With PET-OMat-S (machine-learned potential), we obtain for the (311) surface plane of Ni$_2$B (Fm$\bar{3}$m) (8.7 Å film) a surface energy per unit area of 2.5 J/m^2.
With DFT-HSE06, we obtain for the (010) surface of Cs2AgCl7 (I4/mmm) (3.8 Å film) a surface energy per unit area of 0.1 J/m^2.
Calculations on the (110) surface plane of SrCO$_3$ (Ama2) (5.4 Å film) with r2SCAN+D4 yield a surface energy per unit area of 0.6 J/m^2.
Calculations on the (010) surface plane of CaNi$_2$In$_2$ (C2/m) (6.0 Å film) with DFT-HSE06 (remark: doubtful: it includes the strain energy of another functional's geometry) yield a surface energy per unit area of 1.0 J/m^2.
Calculations on the (010) surface plane of RbSr$_2$TaO$_5$ (Immm) (12.5 Å film) with DFT-PBEsol yield a surface energy per unit area of 1.0 J/m^2.
Calculations on the (110) surface plane of Ba$_3$Zn$_4$Ge$_2$ (C2/m) (8.2 Å film) with r2SCAN+SOC (remark: doubtful: it includes the strain energy of another functional's geometry) yield a surface energy per unit area of 0.8 J/m^2.
Calculations on the (10$\bar{1}$0) surface plane of Y$_2$ZrIr$_3$ (P6$_3$/mmc) (14.6 Å film) with DFT-HSE06 (remark: doubtful: it includes the strain energy of another functional's geometry) yield a surface energy per unit area of 1.9 J/m^2.
Calculations on the (100) surface plane of SrPdAuAs$_2$ (P4/nmm) (8.9 Å film) with PET-MAD-S 1.6 (machine-learned potential) yield a surface energy per unit area of 0.7 J/m^2.
Calculations on the (0001) surface plane of C40 TiSi$_2$ (6.5 Å film) with DFT-HSE06 (remark: doubtful: it includes the strain energy of another functional's geometry) yield a surface energy per unit area of 2.1 J/m^2.
Calculations on the (11$\bar{2}$0) surface plane of MnIr$_3$ (P$\bar{6}$m2) (6.7 Å film) with MACE-MPA-0 (machine-learned potential) yield a surface energy per unit area of 2.6 J/m^2.
With HSE12s, we obtain for the (100) surface plane of InP (P4$_2$/mnm) (10.8 Å film) (remark: doubtful: it includes the strain energy of another functional's geometry) a surface energy per unit area of 0.5 J/m^2. When InP (F-43m) is measured, the surface energy is 0.86 J/m² (single crystal, (110) face, indentation bend fracture).
With DFT-r2SCAN, we obtain for the (11$\bar{2}$0) surface plane of SrCrF$_6$ (R$\bar{3}$m) (10.7 Å film) (remark: doubtful: the reference from which the result counts may be unsound) a surface energy per unit area of 0.1 J/m^2.